compound & symmetry & case & theory & remark & result \\
\hline
Nb$_2$CuAl$_3$ & No. 194 & - & OFR2 & - & average DOS within approximately ±0.4 eV of the Fermi level 0.344 states/eV per atom \\
Pd7In & Fm-3m & Ga substituting for In, 1 in 4 & r2SCAN & - & average DOS within approximately ±0.4 eV of the Fermi level 1.139 states/eV per atom \\
YPdGe$_2$ & No. 11 & - & PBEsol & - & average DOS within approximately ±0.4 eV of the Fermi level 0.352 states/eV per atom \\
Ba$_3$AgSb$_2$O$_9$ & No. 164 & neutral interstitial H atom ($\mathrm{H_{i}}$), 45-atom cell & AM05 & doubtful: a missing or small moment may come from starting with too little spin, or none & average DOS within approximately ±0.4 eV of the Fermi level 0.204 states/eV per atom \\
CaCr$_2$B$_6$ & No. 71 & - & r2SCAN+rVV10 & - & average DOS within approximately ±0.4 eV of the Fermi level 0.415 states/eV per atom \\
HfZrCGe & P-6m2 & Nb substituting for Zr, 1 in 8 & PBEsol & - & average DOS within approximately ±0.4 eV of the Fermi level 0.359 states/eV per atom \\
A15 Nb$_3$Ge & - & Rh substituting for Ge (RhGe), 12.5% Rh & r2SCAN & - & average DOS within approximately ±0.4 eV of the Fermi level 0.934 states/eV per atom \\
Mg4Au3Bi & R-3m & neutral Au vacancy (7-fold site), 32-atom cell & HSEsol & - & average DOS within approximately ±0.4 eV of the Fermi level 0.240 states/eV per atom \\
Ca$_2$Rh$_3$P & No. 166 & neutral Ca on the Rh site (CaRh), 24-atom cell & HISS & - & average DOS within approximately ±0.4 eV of the Fermi level 0.294 states/eV per atom \\
Sc$_3$Rh$_4$Zn & No. 166 & Lu substituting for Sc (LuSc) (14-fold site), 1 in 12 & r2SCAN+D3(BJ)-ATM & doubtful: the k-mesh, or the interpolation on it, may be too coarse & average DOS within approximately ±0.4 eV of the Fermi level 0.302 states/eV per atom \\
Ti3Al & I4/mmm & Zn substituting for Al, 1 in 9 & HSE06 & - & average DOS within approximately ±0.4 eV of the Fermi level 0.663 states/eV per atom \\
Au$_3$Cu$_{12}$Zn$_{11}$Ag & No. 42 & - & HISS & doubtful & average DOS within approximately ±0.4 eV of the Fermi level 0.231 states/eV per atom \\
ScNiGa$_2$ & No. 63 & - & PBEsol & - & average DOS within approximately ±0.4 eV of the Fermi level 0.419 states/eV per atom; shear modulus (VRH average) 67.83 GPa; aggregate Young's modulus Y (VRH) 171.3 GPa; Poisson's ratio (Voigt–Reuss–Hill average) 0.263; longitudinal acoustic velocity (polycrystalline average) 5.606 km s⁻¹; transverse wave speed c$_T$ in a polycrystalline solid 3.180 km s⁻¹ \\
LaPd$_4$Zn$_8$ & No. 12 & Ni substituting for Zn (NiZn) (14-fold site), 1 in 16 & HSE06 & - & average DOS within approximately ±0.4 eV of the Fermi level 0.368 states/eV per atom \\
Ca2La4As3N2 & I4/mmm & neutral As-on-N antisite, 33-atom cell & HISS & - & average DOS within approximately ±0.4 eV of the Fermi level 0.194 states/eV per atom \\
NiCu3 & P4/mmm & neutral O interstitial, 32-atom cell & r2SCAN & - & average DOS within approximately ±0.4 eV of the Fermi level 0.666 states/eV per atom \\
MnAu3Cu4 & Pmma & Ga substituting for Cu (site 1 of 2), 1 in 16 & r2SCAN & - & average DOS within approximately ±0.4 eV of the Fermi level 0.326 states/eV per atom; spin polarization ratio near the Fermi energy -14.41 %; net magnetic moment of the simulation cell (spin only) 17.39 μ_B; largest local spin magnetic moment μ$_{spin}$ 4.217 μ_B \\
CuHf$_2$Bi$_3$ & No. 115 & Hg substituting for Cu (HgCu), 1 in 4 & HSE03 & - & average DOS within approximately ±0.4 eV of the Fermi level 0.465 states/eV per atom \\
Ca3Cu2Mn2As4 & P-3m1 & Ge substituting for As (3-fold site), 1 in 12 & r2SCAN & - & average DOS within approximately ±0.4 eV of the Fermi level 0.126 states/eV per atom; net magnetic moment of the simulation cell (spin only) 0.006 μ_B; largest local spin magnetic moment μ$_{spin}$ 4.161 μ_B \\
LaRuRhAs$_2$ & No. 119 & neutral vacancy on the Rh sublattice (VRh), 25-atom cell & HISS & - & average DOS within approximately ±0.4 eV of the Fermi level 0.339 states/eV per atom \\
CsCl-type RuSi & - & W substituting for Si (WSi), 1 in 16 & MS-B86bl & - & average DOS within approximately ±0.4 eV of the Fermi level 0.328 states/eV per atom \\
U2N2Te & I4/mmm & S substituting for N, 1 in 10 & LDA & - & average DOS within approximately ±0.4 eV of the Fermi level 1.873 states/eV per atom; spin polarization ratio near the Fermi energy 82.99 %; net magnetic moment of the simulation cell (spin only) 20.93 μ_B; largest local spin magnetic moment μ$_{spin}$ 1.535 μ_B \\
BaAu$_2$Bi$_4$ & No. 136 & - & PBEsol & - & average DOS within approximately ±0.4 eV of the Fermi level 0.459 states/eV per atom; shear modulus (VRH average) 12.84 GPa; aggregate Young's modulus Y (VRH) 35.97 GPa; stiffness matrix element C11 73.22 GPa; stiffness matrix element C12 57.19 GPa; stiffness matrix element C13 51.62 GPa \\
La$_2$Pt$_4$CuSi$_3$ & No. 21 & - & r2SCAN+rVV10 & - & average DOS within approximately ±0.4 eV of the Fermi level 0.480 states/eV per atom \\
Ti6GaSn2 & P31m & neutral Sn-on-Ti antisite (11-fold site), 27-atom cell & HSE06 & - & average DOS within approximately ±0.4 eV of the Fermi level 0.548 states/eV per atom \\
ScCoH$_3$ & No. 63 & neutral vacancy on the H sublattice (VH) (4-fold site), 40-atom cell & LDA & doubtful: the average over energy may be far from the value at the Fermi level itself, and can even change the other way & average DOS within approximately ±0.4 eV of the Fermi level 0.267 states/eV per atom \\
Mg2YSnN & P4/mmm & neutral Mg interstitial, 30-atom cell & r2SCAN & - & average DOS within approximately ±0.4 eV of the Fermi level 0.211 states/eV per atom \\
TiMoNi$_2$Al$_4$ & No. 25 & - & PBEsol & - & average DOS within approximately ±0.4 eV of the Fermi level 0.663 states/eV per atom \\
CuZnO$_2$ & No. 156 & Bi substituting for Cu (BiCu), 11.1% Bi & MS2 & - & average DOS within approximately ±0.4 eV of the Fermi level 0.608 states/eV per atom \\
CaNi4Sn2 & I4/mcm & Pt substituting for Ni, 1 in 16 & SG4 & - & average DOS within approximately ±0.4 eV of the Fermi level 0.676 states/eV per atom \\
Ag9Al2Sn & P4/mmm & neutral Ag vacancy (site 3 of 4), 24-atom cell & HSE06 & - & average DOS within approximately ±0.4 eV of the Fermi level 0.279 states/eV per atom \\
HfTi$_3$P$_2$ & No. 107 & neutral vacancy on the Hf sublattice (VHf), 30-atom cell & HSE06 & - & average DOS within approximately ±0.4 eV of the Fermi level 0.512 states/eV per atom \\